1. HgGa₄Sb₄Te (space group R3m, No. 160), tin-for-antimony substitution (site 3 of 4), 1 in 16: r2SCAN cell length a 4.370 Å, cell length c 54.41 Å, average distance from the dopant site to its 4 nearest neighbors 2.626 Å, relative variation of the volume per atom -0.055 %
2. SnGeSi₆ (space group Amm2, No. 38): r2SCAN cell length a 3.964 Å, length of lattice vector b 7.936 Å, cell length c 11.23 Å
3. Co₂PdNi₃ (space group C2/m, No. 12): HSE06 theoretical electronic band gap 0.0 eV
4. Mg3Cd3Zn2O8 (space group Amm2), neutral Mg vacancy (site 2 of 3), 32-atom cell: LC-ωPBE (remark: doubtful: the run may have ended in a false, metastable or unconverged electronic or spin state) theoretical largest eigenvalue gap in the neighborhood of the Fermi level 1.763 eV, theoretical highest occupied to lowest unoccupied eigenvalue gap 0.000 eV, maximum site-projected spin moment 0.781 μB
5. Na₂InGaSe₄ (space group I4̄, No. 82), (100) surface plane, 10.1 Å film: HSE06 theoretical smallest direct gap 2.509 eV
6. Hf₅ZrFe₈In₂ (space group C2/m, No. 12): HSE06 density of states within about 0.4 eV of the Fermi energy 0.442 states/eV per atom, mixing energy relative to Hf₃Fe₄In and Zr₃Fe₄In in the R3̄m structure 5.233 meV atom⁻¹
7. FePt₂ (space group I4₁/amd, No. 141), (101) surface plane, 7.6 Å film: PBEsol WF 5.2 eV
8. Sc₂MnRh₃ (space group Cmmm, No. 65), (010) surface plane, 6.6 Å film: HSE06 (remark: doubtful: it includes the strain energy of another functional's geometry) γ_surf 2.0 J m⁻²
9. Zr5Ru4Ni (space group P4/mmm), (101) surface, 9.5 Å film: r2SCAN+rVV10 (remark: doubtful: it includes the strain energy of another functional's geometry) γ_surf 2.8 J m⁻²
10. Mg2YPd (space group Cmcm), Cu substituting for Pd, 1 in 6: LDA density of states within about 0.4 eV of the Fermi energy 0.586 states/eV per atom
11. Pt₂NiGa (space group P4/mmm, No. 123), zinc-for-platinum substitution, 1 in 16: PBEsol substitution energy -0.2 eV
12. Sc₉ZrIn₂ (space group P4/mmm, No. 123), hafnium-for-scandium substitution (site 1 of 4), 1 in 18: PBEsol+SOC density of states within about 0.4 eV of the Fermi energy 1.348 states/eV per atom
13. In₄GaP₄As (space group Imm2, No. 44), (100) surface plane, 8.2 Å film: HSE06 VBM depth below vacuum 5.5 eV
14. Zn₆S₅Se (space group C2, No. 5): r2SCAN V/N 20 A^3/atom
15. L12 PtAu₃: EAM (force field) V/N 17 A^3/atom
16. LiH₂OCl (space group Pmma, No. 51), nitrogen-for-oxygen substitution, 1 in 8: HSE06 theoretical highest occupied to lowest unoccupied eigenvalue gap 3.552 eV, net spin magnetization integrated over the cell 1 μB, maximum site-projected spin moment 0.629 μB
17. HfGaAl₂ (space group I4/mmm, No. 139): WC density of states within about 0.4 eV of the Fermi energy 0.309 states/eV per atom
18. ScZrIn (space group P6₃/mmc, No. 194), (101̄0) surface plane, 8.6 Å film: HSE06 (remark: doubtful: it includes the strain energy of another functional's geometry) γ_surf 1.4 J m⁻²
19. GaAl3N2As2 (space group P3m1), neutral N vacancy (next to 4 Al), 32-atom cell: mBEEF density of states within about 0.4 eV of the Fermi energy 0.165 states/eV per atom
20. Fr₂Te₃ (space group Cmc2₁, No. 36), (110) surface plane, 20.8 Å film: HSE06 theoretical electronic band gap 1.5 eV
21. Ru₄Ni (space group Immm, No. 71), (001) surface plane, 19.6 Å film: PBEsol density of states within about 0.2 eV of the Fermi energy 1.054 states/eV per atom
22. AuGaS₂ (space group Cc, No. 9), (010) surface plane, 12.6 Å film: HISS theoretical electronic band gap 3.0 eV
23. Ba₂AgSbO₆ (space group I4/m, No. 87): DD-r2SCANH theoretical electronic band gap 1.9 eV
24. Ba₆NiCu (space group P3̄1c, No. 163), (101̄0) surface plane, 13.2 Å film: SevenNet-l3i5 (machine-learned potential) γ_surf 0.1 J m⁻²
25. Rh₈Pd (space group I4/mmm, No. 139): PET-OMat-S (machine-learned potential) ΔE_f 0.0 eV/atom
26. Zr₄BTe₄ (space group C2/m, No. 12), selenium-for-tellurium substitution (4-fold site), 1 in 12: r2SCAN substitution energy -0.8 eV
27. LiZnCl₃, neutral vacancy on the chlorine sublattice (2-fold site) in a sheet, 40-atom cell: r2SCAN (remark: doubtful) electron affinity 4.9 eV
28. Sc₃GeS₂ (space group Immm, No. 71), (001) surface plane, 22.3 Å film: PET-OMat-S (machine-learned potential) γ_surf 1.0 J m⁻²
29. Ni₅Al, film with its surfaces parallel to the (010) planes, about 11 Å thick ({110} on the underlying cubic axes), with Pt for the outermost Ni: PBEsol WF 5.3 eV
30. Ba₂AuCu (space group Amm2, No. 38), (010) surface plane, 9.1 Å film: PBEsol WF 2.7 eV
31. rutile manganese dioxide, chromium-for-manganese substitution, 1 in 8: HSE06 net spin magnetization integrated over the cell 1 μB, maximum site-projected spin moment 2.540 μB
32. ZrIrGa₅ (space group P4/mmm, No. 123): r2SCAN+SOC density of states within about 0.4 eV of the Fermi energy 0.344 states/eV per atom